PtSe2Br2, neutral Se-on-Br antisite in a sheet, 20-atom cell by TASK → net spin moment of the cell 1 μB, largest spin moment on one atom 0.570 μB
RbNa<sub>2</sub>AcI<sub>6</sub> (R3), Ti at the Ac position (Ti<sub>Ac</sub>), 1 of 4 replaced by r2SCAN+D3(BJ)-ATM → net spin moment of the cell 1 μB, largest spin moment on one atom 1.001 μB
Ta<sub>2</sub>VO<sub>6</sub> (11-20) (P-31m), 7.7 Å thin film by r2SCAN → surface energy 1.54 J/m2
CuSbSe (P2<sub>1</sub>3), Sn at the Sb position (Sn<sub>Sb</sub>), 1 of 8 replaced by PBEsol → substitution energy -0.48 eV
SrRh<sub>2</sub>SiGe (110) (P4/nmm), 4.2 Å thin film by HSE06 (remark: doubtful) → work function 3.53 eV
Pt<sub>7</sub>Al (Fm-3m), Ge at the Al position (Ge<sub>Al</sub>), 1 of 4 replaced by PBEsol → substitution energy 1.39 eV
Ti<sub>4</sub>Ga<sub>2</sub>AlGe<sub>5</sub> (C2), Zr at the Ti position (Zr<sub>Ti</sub>) (12-fold site), 1 of 16 replaced by PBEsol → density of states within about 0.4 eV of the Fermi level 0.447 states/eV per atom
Cr<sub>2</sub>TiHf<sub>2</sub>N<sub>5</sub> (R-3m), neutral Hf on the Ti site (Hf<sub>Ti</sub>), 40-atom simulation cell, with respect to the elemental phases by TM (remark: doubtful: it includes the strain energy of another functional's geometry) → formation energy -0.05 eV
CsV<sub>2</sub>S<sub>2</sub>O (P4/mmm), Fe at the vanadium position (Fe<sub>V</sub>), 1 of 8 replaced by r2SCAN → substitution energy 2.00 eV
Ag2SbF8 (C2/m), (100) surface, 10.0 Å film by r2SCAN+D3(BJ) → work function 7.08 eV
AuAlS2 (R-3m) by PBEsol (remark: without LO-TO splitting) → highest zone-center phonon frequency 473 cm-1
Sr<sub>4</sub>Pt<sub>4</sub>InGaSn<sub>6</sub> (P1) by r2SCAN → calculated band gap 0.00 eV
Ba<sub>3</sub>RuN<sub>3</sub> (P6<sub>3</sub>/m) by HSE06 → calculated band gap 0.00 eV
Pb<sub>2</sub>CdSeTe<sub>2</sub> (100) (Imm2), 8.7 Å thin film by HSE06 → electron affinity 3.98 eV
Zr<sub>2</sub>V<sub>3</sub>Mn (R-3m) by HSE06 → density of states within about 0.4 eV of the Fermi level 0.794 states/eV per atom
TiCo<sub>2</sub>Si, film with its surfaces parallel to the (110) planes, roughly 8 angstroms thick by r2SCAN → calculated band gap 0.00 eV
Cs<sub>3</sub>RbHg<sub>2</sub>Sn<sub>2</sub> (Pm), neutral Sn-site vacancy (V<sub>Sn</sub>) (site 2 of 2), periodic cell with 32 atoms by PBEsol → mean outward shift of the defect site's first shell of neighbours -0.386 Å, largest shift of a host atom 0.447 Å
Hf<sub>4</sub>Zr<sub>2</sub>C<sub>3</sub>N<sub>3</sub> (Pmm2) by r2SCAN+SOC → density of states within about 0.4 eV of the Fermi level 0.237 states/eV per atom
Al2NP (P3m1), O substituting for P (site 2 of 2), 1 in 8 by N12 (remark: doubtful) → net spin moment of the cell 0.222 μB, largest spin moment on one atom 0.008 μB
V<sub>7</sub>Rh (Im-3m), Cu at the Rh position (Cu<sub>Rh</sub>), 1 of 4 replaced by PBEsol → substitution energy 1.85 eV
RaGaAs (11-20) (P3m1), 13.1 Å thin film by PBEsol (remark: doubtful) → work function 2.97 eV
TiMnFeCo (110) (F-43m), 8.1 Å thin film by PBEsol (remark: doubtful) → net magnetic moment 0.77 μB/atom
Hf<sub>2</sub>Al<sub>2</sub>Si<sub>2</sub>C<sub>5</sub> (R3m), Pb at the Al position (Pb<sub>Al</sub>) (3-fold site), 1 of 8 replaced by r2SCAN+SOC (remark: doubtful: it includes the strain energy of another functional's geometry) → substitution energy 5.66 eV
YCoGe<sub>2</sub> (Cmcm) by PET-OMat-S (machine-learned potential) → volume 17.9 Å³/atom
cubic RbNiF<sub>3</sub> (Pm-3m), Li at the Ni position (Li<sub>Ni</sub>), 1 of 6 replaced by r2SCAN (remark: doubtful: the run may have ended in a false, metastable or unconverged electronic or spin state) → mean distance from the doped site to its 6 nearest neighbours 2.136 Å
Sc5Co2 (C2/c), (001) surface, 9.5 Å film by PET-OMat-S (machine-learned potential) → surface energy 1.28 J/m2
Ca<sub>4</sub>N<sub>2</sub>BrI (11-20) (R-3m), 7.4 Å thin film by HISS+SOC → calculated band gap 2.31 eV
MgLu<sub>2</sub>TiO<sub>6</sub> (P2<sub>1</sub>/c) by PBEsol → volume 10.9 Å³/atom
HfTi3Pd2 (P4mm), (110) surface, 4.4 Å film by HSE06 → density of states within about 0.2 eV of the Fermi level 0.781 states/eV per atom
Zr<sub>3</sub>NiAuCuAl<sub>3</sub> (P3) by MS-B86bl → density of states within about 0.4 eV of the Fermi level 0.503 states/eV per atom
HgZn2Se3 (Cc), S substituting for Se (site 2 of 3), 1 in 18 by r2SCAN → substitution energy -0.14 eV
anticotunnite Li<sub>2</sub>S (010), 9.4 Å thin film by HISS → electron affinity 1.53 eV